Simulation summary

## anatase TiO2 with 3 Ti replaced by Sc plus 1 Sc interstitial per 12 f.u., lowest arrangement found, stress-free, space group P1, the ideal anatase cell's axes a ≤ b
PBEsol on r2SCAN+rVV10 geometries results
remark: this method missed its lab check
optical permittivity along a: 5.84
optical permittivity along b: 5.59
optical permittivity along c: 5.43

## (111) SrTiO3/CaTiO3 perovskite SL, 2 and 2 cation planes in turn, stress-free, space group P1, pseudocubic axes a ≤ b ≤ c
PBEsol on r2SCAN+rVV10 geometries results
remark: this method missed its lab check
optical permittivity along a: 6.32
optical permittivity along b: 6.30
optical permittivity along c: 6.30